Simulation summary

a-InGaZnO4, O atom (neighbours Zn at 1.94 Å (which has 5 O), Zn at 2.06 Å (4 O), In at 2.08 Å (5 O), In at 2.17 Å (5 O)), quenched structure 1, no defects, broadening of 1 eV, energy axis shifted so the ZnO peak matches experiment by r2SCAN with a full core hole (remark: not checked against measurements; a learned potential made the glass) → maximum cross-section σ_max of the 1st of 3 O K-edge absorption peaks 0.86 Mb, O K-edge absorption cross section at the 2nd of 3 peaks 0.77 Mb, O K-edge XANES peak cross-section (peak 3 of 3) 0.77 Mb